Simulation summary

- AlAu in Cmcm, substitutional Cd impurity at the Al site, 1 in 12: vdW-DF-C09 (remark: doubtful: it includes the strain energy of another functional's geometry) substitution energy 0.5 eV